Task: estimate the harmonic transition-state theory on r²SCAN+rVV10//rev-vdW-DF2 result for the reaction Ru(EtCp)(dmpd)* + O* → Ru(CH3C(CH)CHC(CH2)CH3)(EtCp)* + OH* on Ru(0001) precovered with 7.5 O per nm² (1.59 nm² cell, dmpd: 2,4-dimethylpentadienyl) (remark: the same calculation in rev-vdW-DF2 missed its lab check on clean surfaces' barriers; may be too fast, as any rise to the separated fragments isn't counted).
Answer: log10 of the forward reaction rate per site in s⁻¹ at unit coverages and 200 °C 6.6, log10 of the forward reaction rate per site in s⁻¹ at unit coverages and 300 °C 7.8 and log10 of the forward reaction rate per site in s⁻¹ at unit coverages and 400 °C 8.7

Q: What does PBE0-D3(BJ)//ωB97X-D3(BJ) give for the gas-phase abstraction Ru(CH2CHCHCH2)(PhEt) + Cl → Ru(cyclo[C(CH2CH2)CHCHCHCHCH])(CH2CHCHCH2) + HCl (PhEt: ethylbenzene) (remark: the same calculation in ωB97M-V missed its lab check on activation energies; the saddle lies below the separated products)?
A: The ΔH‡(298 K) relative to separated reactants on the doublet surface is -34.9 kJ/mol.

Q: What does ωB97M-V//ωB97X-D3(BJ) give for the gas-phase dissociative electron attachment e⁻ + BMe2(OMe) → BMe(OMe)⁻ + CH3 (remark: not checked against measurements)?
A: The thermochemical threshold Eth(0 K) is 4.24 eV.

Task: estimate the r²SCAN result for F-43m GaAs containing 6.9×10²⁰ cm⁻³ of Ge_As defects (3.12% of As sites) (non-SOC calculation, ordered array of neutral impurities, host at its undoped r2SCAN lattice constants) (remark: not checked against measurements).
Answer: depth of the Fermi level below the VBM (pristine host, same hole density, compensating jellium) 0.224 eV

Q: What does r²SCAN give for an O atom (bonded to 2 Ga and 1 Zn; to 1 In, 2 Ga and 1 Zn without the defect; 3.77 Å from the defect) at interstitial H (charge +1; as a hydroxyl; nearest metals Ga at 2.3 Å, In at 2.4 Å, Ga at 2.5 Å, Ga at 2.8 Å and In at 3.0 Å) in amorphous phase of In-Ga-Zn-O with 2:1:1 cation stoichiometry (remark: not checked against measurements; a learned potential made the glass; without the cell's charged background, about 0.2 eV higher per unit of positive charge; with the core hole its sign may differ)?
A: The O 1s BE shift (initial state only) vs. mean O BE of the defect-free film is 0.74 eV and the initial-state O 1s core-level binding energy shift relative to the same atom in the defect-free structure is 0.13 eV.

Q: What does transition-state theory on rev-vdW-DF2//r²SCAN+rVV10 give for RuO4 adsorbed on a full inhibitor layer of acetic acid (bound by AcOH + OH* → C2H3O2* + H2O; 3.4 per nm²), less one molecule per cell, on a-SiO₂ with an OH site density of 4.1 sites/nm² (10 Pa gas pressure, 1.45 nm² cell) (remark: not checked against measurements; one patch of a glass that a learned potential made; the slab has a lower form; with estimated vibrations)?
A: The log10 of the fractional coverage of physisorbed or chemisorbed intact molecules in equilibrium with the gas at 250 °C, not counting reactions is -8.7.

Task: estimate the rev-vdW-DF2//r²SCAN+rVV10 result for the reaction [C5H7O2]* + WF6 → F* + [C5H7O2]WF5* at a full inhibitor layer of acetylacetone (enol) (bound by Hacac → C5H7O2* + ½ H2; 3.4 per nm²), less one molecule per cell, on bare TiN(100) surface (A = 1.78 nm² per cell) (remark: not checked against measurements; from a constrained structure, not a true saddle; its electronic state is in doubt; the adsorbed precursor is ionized, so this holds only at about one per cell).
Answer: activation energy from the adsorbed state 0.89 eV

Q: What does r²SCAN+rVV10 give for GaMe3 adsorbed on Ir(111), with a quarter layer of O in fcc hollows (2×2) (coverage 0.98 per nm², reacted: split into GaCH3 (on Ir) and 2 × CH3 (on Ir), 2 Ga-C bonds opened) (remark: not checked against measurements; other products may be lower)?
A: The reactive chemisorption energy, gas-phase reference (negative = exothermic) is -3.36 eV.

Q: What does r²SCAN give for Re on Ge's site in diamond-cubic Ge [Fd-3m]?
A: The shortest Re–Ge bond length, q = -1 is 2.39 Å and the off-center displacement of Re (charge state -1) is 0.02 Å.

Q: What does HSE06 on r²SCAN geometries give for an O atom (bonded to 1 In, 1 Ga and 1 Zn at 1.87 to 2.14 Å) in a-InGaZnO₄ (cooling rate 270 K/ps) (pristine structure from quench run 8) (remark: such values missed their lab check; a learned potential made the glass)?
A: The electric quadrupole coupling constant C_Q of the O-17 nucleus is 5.52 MHz.

Task: estimate the LAK on r²SCAN geometries result for an O atom (bonded to 3 In; 3.14 Å from the defect) at interstitial H (charge -1; as a hydroxyl; nearest metals Zn at 2.5 Å, In at 2.6 Å, In at 2.6 Å, In at 3.0 Å and In at 3.3 Å) in amorphous phase of In-Ga-Zn-O with 10:1:1 cation stoichiometry (remark: such values missed their lab check; a learned potential made the glass; it may ionize in a larger cell; metals trap two of the electrons, and in HSE06 such forms are almost never as stable as charge +1).
Answer: electric quadrupole coupling constant C_Q of the O-17 nucleus 3.19 MHz

Task: estimate the collision-limit rate theory on PBE0-D3(BJ)//ωB97X-D3(BJ) result for the gas-phase protolysis AlCl3 + (CH3)2NNH2 → Al(CH3N(CH3)NH)Cl2 + HCl (remark: the same calculation in ωB97M-V missed its lab check on rates; no saddle was found, and the real rate may be far lower; the pair may be trapped as a complex).
Answer: common logarithm of an upper bound on the second-order rate coefficient in cm³ molecule⁻¹ s⁻¹ at 100 °C in the infinite-pressure limit -15.0, common logarithm of an upper bound on the second-order rate coefficient in cm³ molecule⁻¹ s⁻¹ at 200 °C in the infinite-pressure limit -14.0, common logarithm of an upper bound on the second-order rate coefficient in cm³ molecule⁻¹ s⁻¹ at 300 °C in the infinite-pressure limit -13.3 and common logarithm of an upper bound on the second-order rate coefficient in cm³ molecule⁻¹ s⁻¹ at 400 °C in the infinite-pressure limit -12.8

Task: estimate the rev-vdW-DF2 on r²SCAN+rVV10 geometries result for one CO2 molecule in hydrogenated amorphous silicon, with 10% H (modelled as H12Si108) (at one cell's lowest site, centred 2.11 Å from the nearest atom of the undisturbed glass, closest contact O to H 2.26 Å) (remark: not checked against measurements; a learned potential made the glass; for the intact gas, which may also react with the glass).
Answer: solution energy (relative to the free gas, negative if bound) 0.18 eV

Q: What does HISS + transition-state theory with a kT/h prefactor give for an O vacancy near the interface of amorphous HfO2 on amorphous In3GaZn2O8 (0.0 Å into the amorphous HfO2 from interface 2, total charge +2, reaction: H in the O vacancy + H on a nearby anion → the vacancy + H2) (remark: one path at one site in one model; the reactants have a lower arrangement; not checked against measurements)?
A: The decadic logarithm of the forward rate constant in 1/s, corrected for zero-point energy, at 125 °C is 9.1 and the decadic logarithm of the forward rate constant in 1/s, corrected for zero-point energy, at 400 °C is 10.9.

Task: estimate the r²SCAN + Boltzmann transport result for MnP-type NiSi(010) with one surface Si vacancy per cell (surface cell area 114 Å²) (remark: this method missed its lab check on pure metals).
Answer: fraction of drift momentum lost in surface scattering, 1 - p (0 if specular) 0.694, resistivity increase due to surface scattering times film thickness, per surface, for thick films, averaged over the direction of current flow 15.05 μΩ cm nm, (ρ_film − ρ0)·t/2 for a thick film with two identical surfaces, j ∥ [100] 12.75 μΩ cm nm, (ρ_film − ρ0)·t/2 for a thick film with two identical surfaces, j ∥ [001] 17.36 μΩ cm nm, per-defect diffuse scattering cross section 34.3 Å² and added resistivity × thickness versus the clean surface, scaled to one defect per nm² 7.44 μΩ cm nm

Task: estimate the ωB97M-V/SMD//B3LYP-D4 result for the aqueous cleavage of the Si-O bond of SiF3-OSO2OH (a cluster model of SiO2 in sulfuric acid) by H3PO4 (3 added explicit waters, c(etchant) = 1 mol/L, along the associative path) (remark: this method missed its lab check).
Answer: electronic energy of the pre-reaction complex with respect to the separated reactants -105.3 kJ/mol, electronic energy of the first saddle point (Si–O bond formation) measured from the separated reactants -102.3 kJ/mol, electronic energy of formation of the first intermediate (adduct) from the isolated reactants -130.8 kJ/mol, electronic energy of transition state 2, where the silicon–oxygen bond forms, relative to infinitely separated reactants -110.8 kJ/mol, ΔEel(separated reactants → adduct IM2) -155.2 kJ/mol and ΔEel(TS3, Si–O cleavage + H transfer) vs. separated reactants -102.4 kJ/mol

Q: What does ωB97M-V//ωB97X-D3(BJ) give for the association complex formed by MoO₂Br₂ and Al(CH₃)₂Cl in the gas phase before they exchange ligands to yield MoO₂BrCl and Al(CH₃)₂Br (spin singlet) (remark: not checked against measurements)?
A: The ΔH(298 K) relative to separated reactants is -71.9 kJ/mol.

Task: estimate the r²SCAN result for a Ga atom (bonded to 5 O at 1.86 to 2.07 Å) in amorphous In-Ga-Zn oxide (In:Ga:Zn = 1:3:2) (defect-free, quenched sample 5) (remark: such values missed their lab check; a learned potential made the glass).
Answer: ⁷¹Ga QCC (C_Q) 12.4 MHz and EFG tensor asymmetry 0.67

Q: What does r²SCAN + Landauer transport give for the fcc Ir(111) / 4 atomic planes of W2N (fcc metal with ordered N in half of its octahedral holes)(001) / fcc Ir(111) junction (listed from the bottom up, matched at 15:5:15 surface cells, strained by up to 2.8%, each crystal's close-packed rows turned from the last one's by 4° then 4°, the two leads aligned) (remark: this method missed its lab check on sharp joins of pure metals; an idealized interface; a layer is distorted or partly rebuilt)?
A: The RA is 3.00 fΩ m², the mean reflection coefficient for electrons is 85.2 % and the areal Landauer conductance is 0.2842 ×10¹⁵ S/m².

Q: What does RPBE//r²SCAN+rVV10 give for the reaction O-H* + Hf(OMe)4 → O-Hf(OMe)3* + MeOH (first ligand exchange) on monoclinic HfO₂(1̄11) with hydroxyl coverages of 2.3 OH/nm² (terminal) and 2.3 OH/nm² (bridging) (A = 1.31 nm² per surface cell) (remark: not checked against measurements)?
A: The ΔE_ads before reaction (negative if bound) is -1.13 eV, the reaction energy from separated reactants to separated products is -0.45 eV, the reaction energy at the most stable site found, from separated reactants to separated products is -1.07 eV, the reaction energy excluding product desorption (separated reactants to adsorbed products) is -0.63 eV and the energy of desorption of the gaseous product is 0.18 eV.

Task: estimate the one-shot HSE06 on r²SCAN+rVV10 orbitals and geometries result for a vacuum-separated Hf₀.₅Zr₀.₅O₂ (100) slab containing 2 cation planes and constructed from the non-centrosymmetric orthorhombic structure (space group Pca2_1) (polar axis ∥ c, alternating Hf/Zr planes, relaxed in-plane cell, as-cut areas, clean, +/− faces from as-cut P) (remark: not checked against measurements; the film left that phase as it relaxed, and what it became depends on the search).
Answer: surface excess energy per unit area relative to the parent crystal, averaged over both sides 0.663 J/m2 and E_rel (reference: bulk monoclinic P21/c) 593.5 meV per cation

Task: estimate the r²SCAN+rVV10 result for the reaction Zr(CH3)3* + F* + CH4(g) → Zr(CH3)4* + HF(g) at the added Zr atom (originally bonded to 6 F) on β-ZrF4(100) with one added ZrF4 unit (1.54 nm² cell) (remark: not checked against measurements).
Answer: ΔE_uptake of the ligand 2.94 eV

Task: estimate the GGA-PBEsol result for C on O's site in a stack of orthorhombic Hf0.5Zr0.5O2 between TiN(111) electrodes with 5.6 more O per nm² (1.4 Å from the electrode's outer plane at interface 1, at a site bonded to 2 Hf + 3 Ti, 6.3×10¹³ per cm²) (remark: one site in one model; not checked against measurements).
Answer: E^f(EF = EF,electrode) with atomic chemical potentials μ from graphite and molecular O₂ 3.69 eV

Q: What does RPBE + dilute-defect thermodynamics give for Ni₂Al₃ [#164] (Ni excess of 0.2 at.%) (remark: the same calculation in r2SCAN missed its lab check on diffusion in compounds)?
A: The Q_eff (Al vacancy, ∥ c, 300 °C), formation plus migration is 3.15 eV and the Q_eff (Ni vacancy, ∥ c, 300 °C), formation plus migration is 3.62 eV.

Q: What does r²SCAN+rVV10 give for the reaction NH2* → NH* + H* (decomposition of an adsorbed fragment; the group's H moves to a surface N atom that is three or more bonds from its site, and its N atom bonds to a surface Al atom that is two bonds from its site) at two bonded surface atoms (Al-NH2 and N-H) on otherwise clean AlN(101̄0) surface (A = 1.23 nm² per surface cell) (remark: not checked against measurements; the initial surface has a lower form)?
A: The reaction energy is 0.49 eV.

Task: estimate the r²SCAN + Boltzmann transport with a constant relaxation time result for LaRhGe2 [Cmcm] (r2SCAN structure, axes c < a < b) (remark: this method missed its lab check on Hall coefficients for a constant mean free path; a component's sign depends on the scattering that is assumed; so anisotropic that a polycrystal's value can lie far from the mean).
Answer: ordinary low-field Hall coefficient RH for B ∥ a at 295 K (negative for electrons) 4.17 ×10⁻¹⁰ m³/C, weak-field ordinary Hall coefficient at 295 K with the magnetic field along the b axis 0.148 ×10⁻¹⁰ m³/C, 295 K low-field ordinary Hall coefficient (B along c, electrons negative, holes positive) 2.01 ×10⁻¹⁰ m³/C and direction-averaged ordinary low-field Hall coefficient RH at 295 K (negative for electrons) 2.11 ×10⁻¹⁰ m³/C

Q: What does r²SCAN give for H at the Σ9 (114)[1-10] symmetric tilt grain boundary in bcc W (one solute atom per 0.85 nm²) (remark: only its sign was checked against measurements)?
A: The change in ideal work of separation per segregant atom, Rice-Wang thermodynamic model, segregant at its most favourable site on either fracture surface (negative if embrittling) is -0.91 eV and the change in work of separation per unit area (solute at its most stable site on either fracture surface) is -0.17 J/m2.

Q: What does r²SCAN+rVV10 give for an m-ZrO₂ (111) slab in vacuum (P21/c, 5 cation layers) (pristine surface) (remark: not checked against measurements)?
A: The eff. coordination no., cation layer 1 from the surface, avg. of both faces is 5.5, the eff. coordination no., cation layer 2 from the surface, avg. of both faces is 6.7 and the eff. coordination no., cation layer 3 from the surface, avg. of both faces is 6.7.

Q: What does r²SCAN-D4//ωB97X-D3(BJ) give for the gas-phase dissociation BH2(vinyl) → BH(vinyl) + H (remark: not checked against measurements)?
A: The bond dissociation energy (BDE) at 0 K is 4.06 eV.

Task: estimate the rev-vdW-DF2//r²SCAN+rVV10 result for the reaction Zn(THF)* + 2 F* → Zn vacancy + ZnF2(THF)(g) at a top Zn atom (originally bonded to 4 F and 1 O) on fluorinated wurtzite ZnO(10-10), with 11.9 F per nm² (1.34 nm² cell) (remark: not checked against measurements; the surface is metastable, as it has a lower form).
Answer: etch product desorption energy 2.33 eV

Q: What does RPBE ΔSCF on r²SCAN+rVV10 geometries give for a B atom (in B2H5; bonded to 3 H and B, and to 3 Co of the surface; one of 2 alike) of reacted B2H6 (split into B2H5 (on Co) and H (on Co)) on bare Co(0001) (coverage 1.19 per nm²) (remark: not checked against measurements; other products may be lower)?
A: The B 1s core-electron binding energy shift (ΔCEBE) from B attached to 4 H and another B in an isolated B₂H₆ molecule, with the adsorbate-free slab's work function added is -3.32 eV.

Q: What does PBE0-D3(BJ)//ωB97X-D3(BJ) give for e + GaH₃(OH₂) → H + GaH₂(OH₂)+ + 2e (dissociative ionization, gas phase) (remark: not checked against measurements)?
A: The thermochemical threshold Eth(0 K) is 9.18 eV.